{"compound": "clean Si(111)-2×2 with adatoms", "system": "band of the Si-B stretch of BH3 bonded to Si (mixed with the motion of the slab's own bonds; one mode per cell) at the reacting site after the step B2H6(g) → BH3* + BH3(g) (at an adatom and the nearest rest atom (bare Si and bare Si)), 1.5 nm² cell", "method": "PBEsol", "remark": "the product may have lower forms", "harm. freq. [cm⁻¹]": 557}
{"compound": "α-quartz SiO2", "system": "defect pair of N replacing O and Ga replacing Si (NO–GaSi), charge -1, C1 symmetry, local vibrational mode: the only one, mainly a stretch of Si-N, in a phonon gap", "method": "RPBE at r2SCAN's lattice", "remark": "its lab check passed, but had no case like this", "harm. freq. [cm⁻¹]": 958}